First-principles data

Compound; Symmetry; Case; Functional; Remark; Result
TaO2; I4_1/a; electron transport; r²SCAN + SOC; The undoped crystal's own electrons and holes change the coefficient by 10 μV/K or more up to 10¹⁹ per cm³ at 600 K and up to 10²⁰ at 900 K, and the second set's often at heavier doping and lower temperature too. Those values hang on the gap, and on giving electrons and holes the same relaxation time. r2SCAN usually makes a gap too narrow. HSE06 gives these bands a gap of 1.07 eV; maximum power factor divided by relaxation time at 300 K with a Seebeck coefficient magnitude of at least 100 μV/K 8.6 ×10¹⁰ W/(m K² s)
CsSn2Cl5; I4/mcm; -; r²SCAN+rVV10; -; "E above hull 0.0 meV/atom; cohesive energy 3.33 eV atom⁻¹; density 3.78 g cm⁻³; formation energy per atom including spin-orbit coupling -1.539 eV atom⁻¹"